First-principles data

Formula; Symmetry; Case; Theory; Remark; Result
InAs (F-43m) with Sn on 3.12% of the In sites (5.6×10²⁰ cm⁻³); -; periodic array of neutral dopants, at the undoped r2SCAN+rVV10 lattice, no spin-orbit coupling; HSE06 on r²SCAN geometries; not checked against measurements; "rigid-band Fermi level above the CBM of the pristine host at the same electron density 1.359 eV; DOS at the Fermi level in the rigid-band approximation (undoped host, same electron density) 3e+21 per eV per cm³"
clean Mo(110); -; "C atom (in C8H13Pt; bonded to 3 H and Pt) of the adsorbed product of the step Pt(MeCp)Me3 → Pt(MeCp)Me2* + Me*, at a coverage of 0.89/nm²"; RPBE ΔSCF on r²SCAN+rVV10 geometries; "not checked against measurements; the product may have lower forms; a charge-transfer final state, so the main line may lie higher"; ΔE_B(C 1s) relative to C bound to 3 H and Pt in Pt(MeCp)Me3 vapor, vacuum-referenced by adding the adsorbate-free surface's work function -1.34 eV
amorphous InGaZnO_x (In/Ga/Zn molar ratio 2/3/1); -; "O atom (neighbours Ga at 1.79 Å (which has 4 O), Ga at 2.00 Å (5 O), In at 2.13 Å (5 O); 2.48 Å from the defect) at interstitial H (charge -1; as H on metal; nearest metals Ga at 1.8 Å, In at 2.0 Å, Ga at 2.8 Å, Ga at 3.0 Å and Ga at 3.2 Å)"; LAK ΔSCF on r²SCAN geometries; "not checked against measurements; a learned potential made the glass; usually not the lowest form at this charge; without the cell's charged background, about 0.2 eV higher per unit of positive charge"; ΔBE(O 1s) relative to the O mean in the defect-free film -0.49 eV
α-Al2O3; R-3c; Mg on Al's site next to interstitial H, charge 0, C1 symmetry, local vibrational mode: the highest of 3, mainly a stretch of O-H; PBEsol at r²SCAN's lattice; rough, as the stretch pulls hard on its neighbours; harm. freq. 2779 cm⁻¹
Ti2AlC; P63/mmc; interstitial H, another low site, H next to 3 Ti and 3 Al and 1 C, 2.07 Å from the nearest ideal Ti site; PBEsol on rescaled r²SCAN geometries; not checked against measurements; energy relative to the most stable r2SCAN site (H with 1 Al and 3 Ti neighbors) excluding zero-point energy 0.10 eV
wurtzite gallium mononitride; -; F_N, total spin moment of 1 μB in the +1 charge state and 0 μB in the 0 charge state; HISS + one-dimensional multiphonon theory with HSE06 coupling; "one charge is never the lowest (negative U); such values missed their lab check badly, and real capture can be far faster"; σ_p (direct multiphonon, 300 K, q = 0) 6.7e-22 cm²
dissociation of adsorbed CH2CC into adsorbed CH2 and C2 on Si-terminated C49 TiSi2(021) (lattice parameters a < c < b); -; -; r²SCAN+rVV10//rev-vdW-DF2; the same calculation in rev-vdW-DF2 missed its lab check; activation barrier relative to the adsorbed reactant 1.27 eV
amorphous phase of SrTiO3; -; reaction Ti-O + H2O → Ti-OH + H-O of one molecule with one Ti-O bond, one representative bond, r = 1.87 Å, attacked atom Ti (neighbors O ×4), leaving atom O (neighbors Ti ×2, Sr ×2, angles to the bond 89°/91°/136°); PBE0-D3(BJ) on r²SCAN+rVV10 geometries; "a learned potential made the glass; leaves out any barrier to the bond's final parting; a higher saddle may lie on the way"; computed zone-centre energy gap of the cell at the reaction's saddle point 5.25 eV
β-Si3N4(0001) surface with 6.0 NH2 and 6.0 NH groups per nm²; -; "C atom (in C3H9Si; bonded to 3 H and Si; one of 3 alike) of the adsorbed product of the step N-H* + SiMe3Cl → N-SiMe3* + HCl, at a coverage of 0.67/nm²"; r²SCAN on r²SCAN+rVV10 geometries; the product may have lower forms; "ground-state q_Bader(C) -0.73 e; QTAIM charge of C in the presence of the core hole, including the hole's charge -1.39 e; adsorbate Bader electron gain in the core-hole state (overstates charge transfer) 0.10; spread of initial-state C 1s binding-energy shifts over like sites (maximum minus minimum) 0.20 eV"
Cl adatom on the Al-terminated (110) surface of Al3Ti; -; -; RPBE//rev-vdW-DF2; the same calculation in rev-vdW-DF2 missed its lab check on binding energies; "harmonic free energy of adsorption at 10 Pa and 200 °C -2.36 eV; harmonic free energy of adsorption at 10 Pa and 300 °C -2.16 eV; harmonic free energy of adsorption at 10 Pa and 400 °C -1.96 eV"
antipolar orthorhombic (Pbca) Hf0.5Zr0.5O2 with S on 3.12% of the anion sites; -; zero stress, one Hf16Zr16O62S2 special quasirandom structure (SQS); DFT-PBEsol; not checked against measurements; "smallest of the three pseudocubic lattice parameters 5.032 angstrom; intermediate edge length of the pseudocubic cell 5.081 angstrom; long-axis lattice parameter of the pseudocubic cell 5.274 angstrom"
the reaction CH2N* → CH2* + N* on Si-terminated hexagonal MoSi2(10-11); -; -; optB88-vdW//rev-vdW-DF2; not checked against measurements; energy change of the surface reaction, each species adsorbed on its own -0.18 eV
a-InGaO (In:Ga = 3:1); -; "O atom (of a hydroxyl; neighbours In at 2.21 Å (which has 6 O), In at 2.25 Å (6 O), In at 2.41 Å (7 O); H at 0.973 Å; 0.97 Å from the defect) at interstitial H (charge +1; as a hydroxyl; nearest metals In at 2.7 Å, In at 2.8 Å, In at 2.8 Å, Ga at 3.0 Å and In at 3.2 Å)"; r²SCAN with half a core hole; "such values missed their lab check; a learned potential made the glass; includes a lasting rearrangement of the glass"; "shift in the O K-edge absorption threshold with respect to the same atom without the defect 2.10 eV; O K-edge NEXAFS centroid shift referenced to the same atom without the defect 1.31 eV"
(0001)-oriented wurtzite AlN between shorted (110)-oriented chromium electrodes; -; 8 cation planes thick, bcc Cr strained to fit the film, abrupt single-domain model, planes counted from the interface that the polarization points away from; r²SCAN+rVV10; not checked against measurements; "average cation Bader charge in cation layer 1 2.38 e; average cation Bader charge in cation layer 2 2.40 e; average cation Bader charge in cation layer 3 2.39 e; average cation Bader charge in cation layer 4 2.40 e; average cation Bader charge in cation layer 5 2.40 e; average cation Bader charge in cation layer 6 2.40 e"
Al at the Σ17 (410)[001] symmetric tilt grain boundary in fcc Cu; -; substituted for Cu, areal solute concentration 1.26 atoms/nm²; r²SCAN + Landauer transport; "this method missed its lab check on pure metals' clean boundaries; may not be converged"; "solute contribution to the specific grain boundary resistance -0.006 fΩ m²; Sharvin-corrected specific resistance 0.123 fΩ m²; mean electron reflectivity 12.3 %; G/A (Landauer) 0.9962 ×10¹⁵ S/m²"
a-ZrO2-coated a-Al2O3; -; "O atom (bonded to 3 Zr at 2.07 to 2.21 Å; 5.8 Å into the amorphous ZrO2 from the interface) in a stack"; HSE06 ΔSCF; "atoms' shifts narrowly missed their lab check; one small model of the interface"; oxygen 1s binding energy minus its average over the interior of the amorphous ZrO2 layer -0.06 eV